DFT results

crystal; symmetry; case; theory; remark; result
4H-silicon carbide; P6₃mc, No. 186; substitutional O on the C site neighboring H at an interstitial site, in its lowest form at each charge; DD-r²SCAN; "the pair may not be bound; not checked against measurements"; "relaxation volume in charge state +3 with the Fermi level at the valence band maximum 1.1 Å^3; defect relaxation volume in charge state +3 at E_F = E_CBM 2.5 Å^3; rate of change of the formation energy with equibiaxial tensile strain in (001), charge +3, Fermi level at the top of the valence band -119 meV/%; minimum ∂E_form/∂ε over orientations, uniaxial tension along [100] with lateral relaxation, charge state +3, Fermi level at E_v -78 meV/%; maximum strain derivative of the defect formation energy over orientations, uniaxial tension along [100], charge state +3, Fermi level at the VBM -25 meV/%"
amorphous Al2O3 on amorphous InGaZn4O7; -; "O atom (bonded to 1 H at 0.98 Å and 3 Zn at 2.00 to 2.09 Å; bonded to the added H; 5.3 Å into the amorphous InGaZn4O7 from the interface) at Sn on Zn's site with added H (charge +3; 3.3 Å into the amorphous InGaZn4O7 from the interface) in a stack"; PBEsol ΔSCF on HSE06 geometries; "atoms' shifts narrowly missed their lab check; one small model of the interface"; "O 1s core-level shift (CLS) referenced to the same atom in the defect-free cell 2.10 eV; initial-state O 1s binding energy shift relative to the same atom in the defect-free structure 1.47 eV; contribution of final-state screening to the oxygen 1s XPS shift compared with the same atom without the defect 0.63 eV"
amorphous InGaZnO₄ with a low mass density of 4.75 g cm⁻³; -; O atom (bonded to 1 In and 2 Zn at 1.87 to 2.05 Å), defect-free, quenched sample 3; DFT-r2SCAN; "such values missed their lab check; a learned potential made the glass"; "electric quadrupole coupling constant C_Q of the O-17 nucleus 5.14 MHz; asymmetry η_Q of the quadrupole coupling tensor 0.10"
zirconium-doped wurtzite Al₀.₇₅Sc₀.₂₅N (6.25% of the cation sites) with 2.08% compensating cation vacancies; -; (0001) film at -1% biaxial strain, one quasi-random Al32Sc12Zr3N48 cell, single domain; DFT (LDA); not checked against measurements; "33 component of the piezoelectric stress tensor e 2.76 C/m²; 31 component of the piezoelectric stress tensor e -0.76 C/m²; 15 component of the piezoelectric stress tensor e -0.31 C/m²; clamped-film piezoelectric coefficient e31,f -2.47 C/m²"